{"compound": "Ba3MgO4", "space_group": "Pm-3m", "method": "mTASK", "directionally averaged hole effective mass (harmonic mean) [m_0]": 0.839}
{"compound": "Au2P2TeSe3", "space_group": "P1", "method": "HSE06+D3(BJ)", "formation enthalpy [eV atom⁻¹]": 0.0}
{"compound": "thorium nitride fluoride", "space_group": "R-3m", "method": "HSE06+BSE", "remark": "doubtful", "E_b (lowest direct exciton) [eV]": 0.523, "refractive index at λ = 589 nm from the Bethe–Salpeter equation": 2.352}
{"compound": "KRbAl2O4", "space_group": "I-4", "method": "MACE-MPA-0 (machine-learned potential)", "bulk modulus B_0 [GPa]": 69}
{"compound": "Lu6TeS12", "space_group": "R-3", "method": "r2SCAN", "bulk modulus B_0 [GPa]": 74}
{"compound": "LiCdSBr", "space_group": "P3m1", "method": "HSE06", "theoretical minimum direct energy gap [eV]": 2.742}
{"compound": "Ir2Co5NiGe4", "space_group": "Fmm2", "method": "r2SCAN", "electronic density of states near the Fermi level (within about 0.4 eV) [states/eV per atom]": 0.564, "spin polarization around the Fermi energy [%]": -53.50, "max. atomic spin moment m_s [Bohr magnetons]": 1.628}
{"compound": "CoAgTe4", "space_group": "P2/m", "method": "BLYP", "cell volume per atom [Å³ per atom]": 30}